Calculated properties

1. Ga3Al3As5Sb (P3m1): PET-OMat-S (machine-learned potential) G_Hill 34.62 GPa, VRH Young's modulus 86.78 GPa, c11 105.8 GPa, c12 37.80 GPa, c13 28.93 GPa, c33 124.9 GPa
2. YIn3N4 (Pm-3m, no. 221): LDA G_Hill 110.8 GPa, VRH Young's modulus 276.7 GPa, c11 314.6 GPa, c12 118.0 GPa, c44 120.0 GPa
3. WTiMo2S8 (P-6m2, no. 187): GFN1-xTB (tight binding) (remark: doubtful: it relaxed to a cell whose proportions differ from the given one's by over 8%) G_Hill 22.21 GPa, VRH Young's modulus 58.93 GPa, c11 157.9 GPa, c12 44.98 GPa, c13 14.27 GPa
4. Ga3Al3P5As (Pmm2, no. 25): PET-MAD-S 1.6 (machine-learned potential) G_Hill 46.61 GPa, VRH Young's modulus 116.2 GPa, polycrystalline Poisson's ratio ν (Hill average) 0.246, empirically predicted hardness HV 7.038 GPa, vL (polycrystal) 6.324 km/s, shear sound speed (polycrystalline) 3.669 km/s
5. orthorhombic FeSe2: PET-OMat-S+D3(BJ) (machine-learned potential) G_Hill 99.86 GPa, VRH Young's modulus 241.7 GPa
6. LiNiP (Pnma, no. 62): PET-OMat-S (machine-learned potential) G_Hill 54.53 GPa, VRH Young's modulus 139.3 GPa, polycrystalline Poisson's ratio ν (Hill average) 0.277, vL (polycrystal) 6.411 km/s, shear sound speed (polycrystalline) 3.561 km/s, θD from the mean sound velocity 509.6 K
7. γ-MoC (P-6m2): MACE-MPA-0 (machine-learned potential) G_Hill 146.3 GPa, VRH Young's modulus 387.4 GPa, c11 548.4 GPa, c12 225.7 GPa, c13 258.2 GPa, c33 758.3 GPa
8. AgCuAl2 (P-6m2, no. 187): EAM (force field) (remark: doubtful: it relaxed to a cell whose proportions differ from the given one's by over 8%) G_Hill 29.17 GPa, VRH Young's modulus 79.97 GPa, c11 168.0 GPa, c12 99.43 GPa, c13 71.22 GPa, c33 128.3 GPa
9. YScN2 (Imma, no. 74): PET-OMat-S (machine-learned potential) G_Hill 129.2 GPa, VRH Young's modulus 309.3 GPa, maximum zone-centre phonon frequency ω_max of the modelled cell 632.8 cm^-1, E − E(P4/mmm ordering) -15.30 meV per atom, polycrystalline Poisson's ratio ν (Hill average) 0.197, vL (polycrystal) 8.192 km/s
10. Ti3Nb2Ru5 (P2/m, no. 10): MACE-MPA-0 (machine-learned potential) G_Hill 66.98 GPa, VRH Young's modulus 182.0 GPa, polycrystalline Poisson's ratio ν (Hill average) 0.359, vL (polycrystal) 5.767 km/s, shear sound speed (polycrystalline) 2.706 km/s, θD from the mean sound velocity 366.4 K
11. SrPbO3 (Pm-3m, no. 221): LAK G_Hill 67.12 GPa, VRH Young's modulus 170.0 GPa, c11 257.5 GPa, c12 53.35 GPa, c44 50.38 GPa, polycrystalline Poisson's ratio ν (Hill average) 0.267
12. Ni2ZnSi (Fm-3m): PET-OMat-S (machine-learned potential) G_Hill 42.25 GPa, VRH Young's modulus 117.1 GPa, c11 194.0 GPa, c12 159.0 GPa, c44 75.22 GPa, polycrystalline Poisson's ratio ν (Hill average) 0.386
13. ordered Cd0.375Hg0.375Zn0.25Se (Cmm2, no. 35): GGA-PBEsol G_Hill 17.03 GPa, VRH Young's modulus 46.28 GPa, polycrystalline Poisson's ratio ν (Hill average) 0.359, vL (polycrystal) 3.425 km/s, shear sound speed (polycrystalline) 1.608 km/s, θD from the mean sound velocity 180.1 K
14. C (Fd-3m): BLYP G_Hill 487.1 GPa, VRH Young's modulus 1032 GPa, c44 513.1 GPa, shear sound speed (polycrystalline) 12.08 km/s, θD from the mean sound velocity 2159 K; vs experimental value: shear modulus = 536 GPa (diamond, Voigt average of single-crystal constants), Young's modulus = 1000 GPa (diamond, 298 K), C44 = 550 GPa (diamond, single crystal, 298 K), transverse speed of sound = 12.3 km/s (diamond, derived from measured elastic constants), Debye temperature = 1850 K (diamond)
15. cubic CaTiO3: LDA G_Hill 117.2 GPa, VRH Young's modulus 295.2 GPa, c11 401.4 GPa, c12 106.8 GPa, c44 100.5 GPa; vs experimental value: CaTiO3 (perovskite, Pnma): shear modulus = 104 GPa
16. HfZr5N6 (Pmmm): PET-OMat-S (machine-learned potential) G_Hill 129.8 GPa, VRH Young's modulus 329.7 GPa